Q: What does r2SCANh give for CsSbTeO₆ [Imma, orthorhombic]?
A: The calculated minimum direct band gap is 3.01 eV, the theoretical density is 5.99 g/cm3 and the energy relative to competing phases is -93 meV atom⁻¹.

Task: estimate the r2SCAN+rVV10 result for a (101̄7)-oriented surface of Sb₄Te₂S [R3̄m, rhombohedral] (remark: perhaps lowered by a distortion).
Answer: surface formation energy 0.45 J m-2

Task: estimate the r²SCAN result for calcium-ferrite-type Ga₂CaO₄.
Answer: highest AO figure of merit for longitudinal acoustic waves 1.04 10⁻¹⁵ s³/kg, Brillouin figure (n⁷p²/ρv)_max 23.3 10⁻⁹ m² s/kg, pressure dependence of the mean index of refraction d⟨n⟩/dP -1.86 10⁻³ per GPa and max. stress optical coefficient (SOC) 2.52 per TPa

Q: What does r²SCAN give for Mg3Nb2O8 [C2/m]?
A: The lattice contribution to the thermal conductivity at 300 K, maximized over direction (Boltzmann equation, r2SCAN functional) is 11.59 W/m·K and the relative increase in r²SCAN κ_lat at T = 300 K on removing phonon-isotope scattering is 0.59 %.

Task: estimate the r²SCAN result for a (101)-oriented surface of CuYAs₂ [P4/nmm, tetragonal].
Answer: surface formation energy 1.05 J m-2

Q: What does r2SCAN+rVV10 give for NbLiCs₂S₄ [Fddd, orthorhombic]?
A: The theoretical density is 3.25 g/cm3, the energy relative to competing phases is -8 meV atom⁻¹ and the cohesive energy is 4.26 eV/atom.

Task: estimate the AMSET without the carriers' screening of phonons (r2SCAN's bands fitted to HSE06's, with spin-orbit coupling) result for ZnMgS₂ [P4̄m2, tetragonal].
Answer: fraction of hole scattering due to polar phonons in the pure crystal at 600 K 91 %, ratio of the maximum p-type power factor along the best axis to the worst-axis power factor at the same carrier concentration (AMSET, 600 K) 1.2, doping-optimised p-type AMSET power factor along the most favourable axis at 600 K 14.0 μW/(cm K²), σ (p = 10¹⁹ cm⁻³, 600 K, AMSET) 6 S/cm and AMSET-calculated mobility at 600 K for a hole concentration of 10¹⁹ cm⁻³ 4 cm² V⁻¹ s⁻¹

Task: estimate the Boltzmann equation in r2SCAN result for CdZnSeS [R3m].
Answer: proportion of κ_L due to wave-like phonon tunnelling at 300 K (Boltzmann equation, r2SCAN) 0.76 %, ratio of maximum to minimum directional lattice thermal conductivity at 300 K from the Boltzmann transport equation with the r2SCAN functional 1.11, lowest directional κ_L at 300 K (r2SCAN, phonon BTE) 9.57 W/m·K, mean relative phonon linewidth at 300 K (BTE, r2SCAN) 1.13 % and r²SCAN-calculated mean κ_ph at 300 K 10.29 W/m·K

Q: What does r²SCAN give for InAuSe₂ [I4̄2m, tetragonal] (gap: HSE06, wavelength: 248, thickness: 500)?
A: The calculated Kane energy at the minimum direct band gap is 2.47 eV.

Q: What does r²SCAN give for naldrettite (Pd₂Sb)?
A: The E_form is -0.45 eV/atom.

Q: What does Boltzmann equation in r2SCAN+U give for VNiO₃ [P1̄, triclinic]?
A: The r2SCAN+U coherence fraction κ_C/(κ_P + κ_C) at 300 K is 3.26 % and the mean relative phonon linewidth at 300 K (r2SCAN+U) is 1.8 %.

Q: What does r²SCAN give for a (103)-oriented surface of Ce₃GeO₈ [I4̄2m, tetragonal]?
A: The surface formation energy is 1.11 J m-2.